Calculated properties

bare tetragonal SrTiO3(001), SrO-ended, ordered monolayer of the amine C12H27N (R-NH2 → RNH2*, R = dodecyl) by r2SCAN+rVV10 on rev-vdW-DF2 geometries (remark: this kind of calculation missed its lab check) → surface coverage giving the lowest energy per molecule, out of 3.3 and 4.95 4.95 molecules/nm²
unmodified nickel (111), ordered monolayer of the sulfonic acid C6H6O3S (R-SO3H → RSO3* + ½ H2, R = phenyl) by BEEF-vdW on rev-vdW-DF2 geometries (remark: this kind of calculation missed its lab check) → surface coverage that minimizes the energy per molecule (out of 3.21, 3.85 and 4.81) 3.21 molecules/nm²